{"compound": "monoclinic BaAgAsSe₃", "space_group": "P2₁/m", "method": "SevenNet-l3i5 (machine-learned potential)", "energy of formation [eV per atom]": -0.7}
{"compound": "VGaRu2", "space_group": "P4/mmm", "method": "LAK", "remark": "doubtful: it includes the strain energy of another functional's geometry", "energy of formation [eV per atom]": -0.5}